Computed values

| Compound | Symmetry | System | Functional | Remark | Result |
|---|---|---|---|---|---|
| Mg4Pd2GaAl | P-6 | - | MS-B86bl | doubtful: it includes the strain energy of another functional's geometry | configurational energy (P-6m2 ordering taken as zero) -1.623 meV per atom |
| Co2PtPd | #123 | ferromagnetic (100) planes stacked antiferromagnetically | r²SCAN-L | - | calculated Eg 0.00 eV |